RuIr<sub>2</sub>NbO<sub>8</sub> in Cmm2 was studied in LAK, where its net magnetization equals 0.1 μB per atom. WTaAl<sub>10</sub> in P312 was studied in PBE, where its volume equals 16 Å^3/atom. Within PET-OMat-S (machine-learned potential), Fe<sub>4</sub>CoPt<sub>5</sub> in P4/mmm is found to have an E<sub>form</sub> of -0.2 eV atom⁻¹. Within PBE0, Mg<sub>2</sub>SSe in P-4m2 (+1.6% uniaxial strain along [001], other dimensions held) is found to have a theoretical electronic band gap of 4.4 eV. Mg<sub>8</sub>S<sub>7</sub>Se in P3m1 (+1% uniaxial strain along [0001]) was studied in PET-OMat-S (machine-learned potential), where its total energy per atom referenced to zero strain equals 0.490 meV atom⁻¹ and its uniaxial stress (tension positive) equals 0.683 GPa. Mg2PdAg in P4/mmm (+3.6% biaxial strain in the (110) plane) was studied in r2SCAN, where its volume equals 18 Å^3/atom. Nb<sub>3</sub>CN<sub>2</sub> in Pmmn (-1% biaxial strain in the (001) plane) was studied in PET-OMAD-S (machine-learned potential), where its volume equals 11 Å^3/atom. Al<sub>5</sub>P<sub>2</sub>As<sub>2</sub>Sb in Imm2 was studied in PBEsol, where its bulk modulus K equals 73 GPa. MnCu<sub>3</sub> in P4/mmm was studied in PET-OMat-S (machine-learned potential) (remark: not the ground state; without LO-TO splitting), where its highest phonon wavenumber at q = 0 (without LO–TO splitting) equals 249 cm^-1. Within PBE, Cd3ZnS3Se in R3m (+2.4% biaxial strain in the (10-10) plane) is found to have a theoretical lowest direct bandgap of 0.818 eV. Within BLYP, AuAgZn<sub>2</sub> in Fm-3m (+2.4% biaxial strain in the (001) plane, other dimensions held) is found to have a density of states N(E) averaged over approximately E<sub>F</sub> ± 0.2 eV of 0.283 states/eV per atom, an average v<sub>F</sub> of 13.16 10⁵ m/s, a total energy per atom referenced to zero strain of 6.834 meV atom⁻¹ and an average in-plane stress (tensile positive) of 2.830 GPa. rock salt HfN was studied in revPBE, where its density of states N(E) averaged over approximately E<sub>F</sub> ± 0.2 eV equals 0.316 states/eV per atom. Within PBEsol, cubic BaZrO3 in Pm-3m (+1.2% uniaxial strain along [001]) is found to have a total energy per atom referenced to zero strain of 1.708 meV atom⁻¹ and a uniaxial stress (tension positive) of 3.249 GPa. In<sub>4</sub>Bi<sub>3</sub>Sb in P-43m was studied in HSE06, where its theoretical electronic band gap equals 0.0 eV. Within PBE, InAlPSb in R3m (+4.5% biaxial strain in the (0001) plane, other dimensions held) is found to have a mean distance to the closest neighbouring atom of 2.647 Å, a minimum first-shell distance around P of 2.613 Å and a longest center-to-vertex distance in the P coordination polyhedron of 2.647 Å. Within PBE0, YLuO<sub>3</sub> in R3c (+0.75% uniaxial strain along [11-20]) (remark: doubtful: it includes the strain energy of another functional's geometry) is found to have a total energy per atom referenced to zero strain of -0.094 meV atom⁻¹. Within HSE06@PBE, MgCdTe<sub>2</sub> in P-4m2 is found to have a theoretical electronic band gap of 2.1 eV. HfTiN<sub>2</sub> in Pmmn (-1% biaxial strain in the (001) plane) was studied in PBE, where its lowest optical-branch frequency at the BZ center (negative for an imaginary mode) equals 123.1 cm^-1. BaSn<sub>3</sub>O<sub>4</sub> in Cm (on the lattice of PbSn3O4) was studied in rev-vdW-DF2, where its mean distance to the closest neighbouring atom equals 2.186 Å and its ⟨d⟩ from the Ba site to its 4 NNs equals 2.545 Å. Within r2SCAN, CdBe4Au3 in R3 is found to have an E<sub>form</sub> of 0.0 eV atom⁻¹. Li<sub>2</sub>TiWO<sub>6</sub> in R3 was studied in PBE, where its theoretical electronic band gap equals 3.0 eV. Co<sub>2</sub>Ag<sub>2</sub>AlSb in P3m1 was studied in SevenNet-l3i5 (machine-learned potential), where its E<sub>form</sub> equals 0.0 eV atom⁻¹. BiGaO<sub>3</sub> in R-3c was studied in PBE, where its conduction-band effective mass equals 0.45 m0. Ba<sub>3</sub>Ti<sub>2</sub>SnO<sub>9</sub> in Cmmm (+1.2% uniaxial strain along [100]) was studied in r2SCAN+D3(BJ)-ATM, where its conduction-band effective mass equals 2.10 m0.